Calculated properties

cubic diindium trioxide, Mg incorporated on the In sublattice adjacent to Si incorporated on the In sublattice, charge +1, spin 1/2, on the In site with 6 O at a mean 2.18 Å and the In site with 6 O at a mean 2.19 Å, about C1 symmetry, nucleus: In with 6 O at 2.13 to 2.23 Å, 4.76 Å from the atom with the most spin by HSE06 hybrid DFT (remark: a lower, rearranged state exists; the isotropic part lacks core polarization) => smallest-magnitude principal value of the ¹¹⁵In hyperfine tensor -12.5 MHz, A(¹¹⁵In) principal value (second largest in magnitude) -16.0 MHz, ¹¹⁵In hyperfine A-tensor eigenvalue with the largest absolute value -16.1 MHz
indium monophosphide, B incorporated on the In sublattice adjacent to interstitial H, charge 0, spin 1/2, about C3v symmetry, nucleus: In with 4 P at 2.54 to 2.55 Å, 2.54 Å from the atom with the most spin, mean of 3 alike by HSE06 hybrid DFT (remark: this charge is never the stable one; the isotropic part lacks core polarization) => smallest-magnitude principal value of the ¹¹⁵In hyperfine tensor -76.4 MHz, A(¹¹⁵In) principal value (second largest in magnitude) -79.4 MHz, ¹¹⁵In hyperfine A-tensor eigenvalue with the largest absolute value -83.7 MHz